OH-terminated α-cristobalite SiO2(101) with 4.9 single Si-OH groups per nm², band of the O-H stretch of weakly hydrogen-bonded OH bonded to Si (the highest in wavenumber of 3 such; one mode per cell) at the reacting site after the step O-H* + HfI4 → O-HfI3* + HI, cell covering 1.6 square nanometres; GGA-PBEsol (remark: the product may have lower forms); ⟨d⟩ of the stretching bonds: 0.977 Å